DFT results

Within rev-vdW-DF2, VSnS2Se2 (P-3m1) is found to have a lattice parameter a of 3.559 angstrom, a c-axis length of 11.85 angstrom, a density of 5.004 g/cm³ and a nearest-neighbor distance averaged over all atoms of 2.547 angstrom. the Nb-Mo-Pd compound Nb6MoPd (Cmmm) (3 GPa) was studied in DFT-r2SCAN, where its lattice parameter a equals 6.455 angstrom, its unit-cell edge length b equals 12.90 angstrom, its c-axis length equals 3.271 angstrom, its density equals 9.266 g/cm³, its nearest-neighbor distance averaged over all atoms equals 2.788 angstrom and its shortest Nb nearest-neighbour distance equals 2.770 angstrom. Within DFT-PBEsol, the Mn-Fe-Pt-Ni compound MnFe2Pt2Ni5 (P4mm) (-2.4% uniaxial strain parallel to [001]) is found to have a lattice parameter a of 2.644 angstrom, a c-axis length of 16.92 angstrom, a density of 11.94 g/cm³, a nearest-neighbor distance averaged over all atoms of 2.487 angstrom, a shortest Fe nearest-neighbour distance of 2.442 angstrom and a longest Fe bond length in the first coordination shell of 2.644 angstrom. Zr3PdNiCuAl3 (P-6) (-0.75% biaxial strain in the (11-20) plane) was studied in DFT-r2SCAN, where its lattice parameter a equals 6.628 angstrom, its c-axis length equals 3.884 angstrom, its density equals 6.507 g/cm³, its nearest-neighbor distance averaged over all atoms equals 2.591 angstrom, its shortest Zr nearest-neighbour distance equals 2.702 angstrom and its longest Zr bond length in the first coordination shell equals 3.095 angstrom.